ScZnAlGe2 (P3m1) / DFT (r2SCAN) / mean Bader basin volume V_Bader of Sc 11.9 Å³ / mean Bader basin volume V_Bader of Zn 15.6 Å³ / mean Bader basin volume V_Bader of Al 8.5 Å³ / mean Bader basin volume V_Bader of Ge 29.2 Å³
Ni2Cu3Au2 (C2/m) / DFT (r2SCAN) / mean Bader basin volume V_Bader of Ni 11.1 Å³ / mean Bader basin volume V_Bader of Cu 11.1 Å³ / mean Bader basin volume V_Bader of Au 17.6 Å³
TaFeIrAl (F-43m) / DFT (r2SCAN) / mean Bader basin volume V_Bader of Ta 12.9 Å³ / mean Bader basin volume V_Bader of Fe 13.5 Å³ / mean Bader basin volume V_Bader of Ir 24.8 Å³ / mean Bader basin volume V_Bader of Al 5.9 Å³
Zr4RhAl (I422) / DFT (r2SCAN) / mean Bader basin volume V_Bader of Zr 19.2 Å³ / mean Bader basin volume V_Bader of Rh 25.7 Å³ / mean Bader basin volume V_Bader of Al 18.6 Å³
NaBaTaSe4 (P21/m) / r2SCAN+rVV10 / mean Bader basin volume V_Bader of Na 10.4 Å³ / mean Bader basin volume V_Bader of Ba 27.9 Å³ / mean Bader basin volume V_Bader of Ta 15.7 Å³ / mean Bader basin volume V_Bader of Se 39.0 Å³
Ag4Zn5Ga2 (P2/m) / DFT (r2SCAN) / mean Bader basin volume V_Bader of Ag 17.8 Å³ / mean Bader basin volume V_Bader of Zn 14.2 Å³ / mean Bader basin volume V_Bader of Ga 16.1 Å³
TlIn2GaSe4 (I222) / r2SCAN+rVV10 / mean Bader basin volume V_Bader of Tl 27.3 Å³ / mean Bader basin volume V_Bader of In 22.7 Å³ / mean Bader basin volume V_Bader of Ga 14.1 Å³ / mean Bader basin volume V_Bader of Se 31.6 Å³
FeTh8S17 (C2/m) / DFT (r2SCAN) / mean Bader basin volume V_Bader of Fe 10.9 Å³ / mean Bader basin volume V_Bader of Th 20.2 Å³ / mean Bader basin volume V_Bader of S 26.6 Å³